Simulation summary

## MoOS (F-43m), +3.6% shear strain between [001] and [110]
GGA-PBE results
lowest optical phonon at the zone centre (negative if imaginary): 229.3 cm⁻¹

## alpha-aluminium hydride
r²SCAN results
lowest optical phonon at the zone centre (negative if imaginary): 324.1 cm⁻¹

## WCrS2Se2 (P3m1), -2% biaxial strain in the (0001) plane
PET-MAD-S 1.6+D3(BJ) (machine-learned potential) results
lowest optical phonon at the zone centre (negative if imaginary): 22.38 cm⁻¹

## B2 AgLi, uniaxially strained by +1% along [110]
vdW-DF-C09 results
lowest optical phonon at the zone centre (negative if imaginary): 341.3 cm⁻¹

## GeLi2S4Sr (I-42m), (001) biaxial strain, ε = -0.8%
DFT-LDA results
lowest optical phonon at the zone centre (negative if imaginary): 106.3 cm⁻¹
mean electronic relative permittivity: 5.342
long-wavelength refractive index (mean over directions): 2.311

## B2NP (P3m1)
GGA-PBE results
lowest optical phonon at the zone centre (negative if imaginary): 275.3 cm⁻¹

## AuCu2PdSn2 (I4mm)
PET-OMat-S (machine-learned potential) results
lowest optical phonon at the zone centre (negative if imaginary): 43.75 cm⁻¹

## scandium orthotantalate (Cmmm), constrained to the YTaO4 lattice
GGA-PBEsol results
lowest optical phonon at the zone centre (negative if imaginary): -136.1 cm⁻¹

## AsBr2RbSn2 (P-6m2)
PET-OMat-S (machine-learned potential) results
lowest optical phonon at the zone centre (negative if imaginary): 34.54 cm⁻¹

## CCa3Te (Pm-3m)
RPBE results
lowest optical phonon at the zone centre (negative if imaginary): 59.67 cm⁻¹

## Hg2SSe (P3m1), uniaxial [0001] strain of +2%, laterally clamped
Stillinger-Weber (force field) results
lowest optical phonon at the zone centre (negative if imaginary): 50.01 cm⁻¹

## palladium ditelluride (P-3m1), external pressure of 3 GPa
r²SCAN results
lowest optical phonon at the zone centre (negative if imaginary): 74.67 cm⁻¹

## GaInSb2 (P3m1), external pressure of 0.5 GPa
GGA-PBE results
lowest optical phonon at the zone centre (negative if imaginary): 31.65 cm⁻¹

## pyrite-type magnesium ditelluride (Pa-3), (111) biaxial strain, ε = +1.5%
GGA-PBEsol results
lowest optical phonon at the zone centre (negative if imaginary): 52.62 cm⁻¹

## CrNaSe2 (R-3m)
DFT-LDA results
lowest optical phonon at the zone centre (negative if imaginary): 136.4 cm⁻¹

## Mo3S8W (Imm2)
PET-OMat-S+D3(BJ) (machine-learned potential) results
lowest optical phonon at the zone centre (negative if imaginary): 26.24 cm⁻¹